{"formula": "ordered Ta0.5Nb0.5P2", "sg": "Cm", "case": "uniaxial [100] strain of +1.2%", "xc": "GGA-PBEsol", "unit-cell parameter a [angstrom]": 8.931, "b [angstrom]": 3.242, "cell length c [angstrom]": 7.478, "density [g/cm³]": 7.005, "avg. NN distance r_NN [angstrom]": 2.457, "shortest center-to-vertex distance in the Nb coordination polyhedron [angstrom]": 2.556}
{"formula": "O6PbSrTi2", "sg": "P4/mmm", "case": "(001) plane strained biaxially by -1%", "xc": "DFT-LDA", "remark": "doubtful", "conduction-band effective mass [m_0]": 0.57}
{"formula": "AlIn2N5Sc2", "sg": "I4mm", "case": "uniaxial [001] strain of +2.4%", "xc": "GGA-PBE", "cell volume per atom [Å³/atom]": 11.8}
{"formula": "BInP2", "sg": "R3m", "xc": "DFT-LDA", "cell volume per atom [Å³/atom]": 17.5}
{"formula": "Hg5PbSe6", "sg": "P3m1", "xc": "MACE-MPA-0 (machine-learned potential)", "remark": "without LO-TO splitting", "highest optical phonon frequency at Γ [cm⁻¹]": 152}
{"formula": "MoP3TaV", "sg": "P-6", "xc": "GGA-PBEsol", "out-of-plane (c-axis) ρλ product [10⁻¹⁶ Ω m²]": 15.29}
{"formula": "Ta3NbN4O4", "sg": "Cm", "xc": "GGA-PBEsol", "conduction-band effective mass [m_0]": 1.50}
{"formula": "Bi2Se3", "case": "2D slab", "xc": "r²SCAN", "remark": "doubtful: two programs disagree under PBEsol", "harmonic mean of the directional hole effective masses [m_0]": 0.875}
{"formula": "MnO3Sb", "sg": "R3m", "xc": "GGA-PBEsol", "cell volume per atom [Å³/atom]": 12.5}
{"formula": "Cl3In4P3", "sg": "Cm", "xc": "GGA-PBEsol", "cell volume per atom [Å³/atom]": 25.6}
{"formula": "MoNbRu2", "sg": "P4/mmm", "xc": "PET-MAD-S 1.6 (machine-learned potential)", "heat of formation [eV per atom]": -0.04}
{"formula": "double perovskite Ba2FeMoO6", "xc": "r²SCAN", "unit-cell parameter a [angstrom]": 8.069, "density [g/cm³]": 6.604, "avg. NN distance r_NN [angstrom]": 2.147, "measured": "a = 8.073 Å (double perovskite, polycrystal)"}
{"formula": "Lu4O12Ti3", "sg": "R-3", "xc": "HSEsol", "theoretical VBM–CBM gap [eV]": 4.15}
{"formula": "AsGaInSb", "sg": "Pmm2", "case": "(001) plane strained biaxially by +3%", "xc": "PET-MAD-S 1.6 (machine-learned potential)", "cell volume per atom [Å³/atom]": 29.5}
{"formula": "rutile-type O2Zr", "xc": "DFT-LDA", "heat of formation [eV per atom]": -3.80, "measured": "O2Zr (phase not stated): formation enthalpy = -1100.6 kJ/mol (298 K)"}
{"formula": "CsAlSiO4", "sg": "Pnc2", "xc": "GGA-PBEsol", "conduction-band effective mass [m_0]": 0.44}
{"formula": "LiBaP", "sg": "P-62m", "case": "+2.4% biaxial strain in the (0001) plane", "xc": "GGA-PBEsol", "lowest optical phonon frequency at Γ (imaginary shown as negative) [cm⁻¹]": 61.87}
{"formula": "spherocobaltite (CCoO3)", "case": "uniaxial [0001] strain of +3%", "xc": "HSE", "theoretical VBM–CBM gap [eV]": 4.64}
{"formula": "TaW3", "sg": "P2/m", "xc": "EAM (force field)", "remark": "without LO-TO splitting", "highest optical phonon frequency at Γ [cm⁻¹]": 219}
{"formula": "Al2GaInN12Sc8", "sg": "P-1", "case": "(001) plane strained biaxially by -4.5%, remaining dimensions unchanged", "xc": "r²SCAN", "strain-induced change in total energy [meV per atom]": 85.65, "average of the two in-plane principal stresses (tension taken as positive) [GPa]": -31.09}
{"formula": "K3Nb2O9Ta", "sg": "Cmmm", "case": "(001) plane strained biaxially by +0.8%", "xc": "GGA-PBEsol", "largest Nb–ligand distance in the first coordination shell [angstrom]": 2.010, "lattice strain perpendicular to the (001) planes [%]": -0.272}
{"formula": "BiGa", "sg": "P63/mmc", "xc": "GGA-PBEsol", "remark": "doubtful", "ΔE relative to the CsCl-type structure [meV per atom]": 8.04}
{"formula": "Cd3HgS2Se2", "sg": "Pmm2", "xc": "PET-OMat-S (machine-learned potential)", "lowest optical phonon frequency at Γ (imaginary shown as negative) [cm⁻¹]": 28.32}
{"formula": "O2Si", "sg": "P3221", "case": "pressurized to 9 GPa", "xc": "GGA-PBE", "ΔH relative to the rutile-type structure [meV per atom]": 44.55}